Simulation summary

Formula & Case & Functional & Remark & Mean energy of the second-lowest majority-spin V d level in the conduction band relative to the VBM [eV] & Onset of the second-lowest majority-spin V d-derived conduction-band level above the VBM [eV] & E$_{top}$ of the second-lowest majority-spin V d conduction-band level − E$_{VBM}$ [eV] & Occupied fraction of the second-lowest majority-spin V d-like level in the CB [%] & Localisation on V of the next-to-lowest majority-spin V d level in the conduction band [%] \\
\hline
β-Ga2O3 (C2/m) with V on 4.17% of the Ga sites (1.6×10²¹ cm⁻³) & periodic array of neutral dopants, site beside 6 O, at the undoped r2SCAN lattice, site symmetry m, no spin-orbit coupling & DFT (r2SCAN) & not checked against measurements & 5.66 & 5.13 & 6.12 & 0.0 & 54 \\